Simulation summary

amorphous SiO2 with 4.1 OH per nm², band of the Si-O stretch of O bonded to Hf and Si (mixed with the symmetric Hf-O stretch of O bonded to Hf and Si; the highest in wavenumber of 3 such; one mode per cell) at the reacting site after the step O-H* + (O)2HfCl2* → (O)3HfCl* + HCl (earlier: HfCl4 binds at O-H and loses Cl as HCl, then the grafted group loses Cl as HCl to another O-H), 1.5 nm² cell / rev-vdW-DF2 (remark: one small patch, and a learned potential made the glass; the product may have lower forms) / bond length averaged over the stretching bonds 1.623 angstrom
hydroxylated m-HfO2(-111) surface (OH coverage: 2.3 nm⁻² terminal, 2.3 nm⁻² bridging), band of the S-C stretch of CH2 bonded to C and S (one mode per cell) at the reacting site after the step OH* + EtSH → SEt* + H2O, cell area 1.3 nm² / DFT (PBEsol) (remark: the product may have lower forms) / bond length averaged over the stretching bonds 1.826 angstrom
amorphous Si3N4 with 4.3 NH2 and 4.3 NH per nm², band of the symmetric N-H stretch of hydrogen-bonded NH2 bonded to Si (one mode per cell) at the reacting site before the step N-H* + Hf(NMe2)4 → N-Hf(NMe2)3* + HNMe2, 1.2 nm² cell / rev-vdW-DF2 (remark: one small patch, and a learned potential made the glass) / bond length averaged over the stretching bonds 1.018 angstrom
Ru(0001) (clean), band of the antisymmetric N-H stretch of NH2 bonded to two Ru (one mode per cell) at the reacting site before the step NH2* → NH* + H* (earlier: NH2 is adsorbed alone), cell area 1.0 nm² / rev-vdW-DF2 / bond length averaged over the stretching bonds 1.027 angstrom
dimerized Si(100) slab (2×1 reconstruction, one terminal H per dimer atom), band of the Ru-C stretch of CH bonded to two C and Ru (mixed with the skeletal bend at CH bonded to two C and Ru; one mode per cell) at the reacting site after the step Si-H* + Ru(EtCp)(dmpd) → Si-Ru(EtCp)* + Hdmpd (dmpd = 2,4-dimethylpentadienyl), cell area 1.2 nm² / DFT (PBEsol) (remark: the product may have lower forms) / bond length averaged over the stretching bonds 2.135 angstrom
hydroxylated α-Al2O3(0001) with a bridging OH density of 15.3 nm⁻², band of the O-H stretch of hydrogen-bonded OH bonded to two Al and Hf (the higher in wavenumber of 2 such; one mode per cell) at the reacting site after the step O-H* + Hf(OMe)4 → O-Hf(OMe)3* + MeOH, cell area 1.4 nm² / DFT (PBEsol) (remark: the product may have lower forms) / bond length averaged over the stretching bonds 0.980 angstrom
W(110) (clean), band of the W-F stretch of F bonded to Mo and W (mixed with the antisymmetric Mo-F stretch of F bonded to Mo and W; 3 modes per cell) at the reacting site after the step MoF6 → MoF5* + F*, cell area 1.1 nm² / rev-vdW-DF2 (remark: the product may have lower forms) / bond length averaged over the stretching bonds 2.140 angstrom
AlN(10-10) surface with each top-layer Al capped by one NH2 and each top-layer N by one H, band of the symmetric N-H stretch of weakly hydrogen-bonded NH2 bonded to Al (2 modes per cell) at the reacting site before the step N-H* + N-Hf(NH2)3* → (N)2Hf(NH2)2* + NH3 (earlier: HfCl4 binds at N-H and loses Cl as HCl, then NH3 replaces the grafted group's Cl with NH2, releasing HCl (three times)), cell area 0.9 nm² / DFT (PBEsol) (remark: another conformer than in r2SCAN+rVV10) / bond length averaged over the stretching bonds 1.026 angstrom
amorphous InGaZnO4 with 6.9 OH/nm², band of the O-H stretch of OH bonded to two Zn (mixed with the O-H stretch of OH bonded to Ga and In; one mode per cell) at the reacting site after the step O-H* + O-SiH3* → (O)2SiH2* + H2 (earlier: SiH3(NiPr2) binds at O-H and loses NiPr2 as HNiPr2), cell area 1.2 nm² / DFT (PBEsol) (remark: one small patch, and a learned potential made the glass; the product may have lower forms) / bond length averaged over the stretching bonds 0.975 angstrom
adsorbate-free GaN(10-10), band of the symmetric C-H stretch of CH3 bonded to N (2 modes per cell) at the reacting site after the step SiMe3(NMe2) → SiMe3* + NMe2*, cell area 1.0 nm² / rev-vdW-DF2 (remark: the product may have lower forms) / bond length averaged over the stretching bonds 1.110 angstrom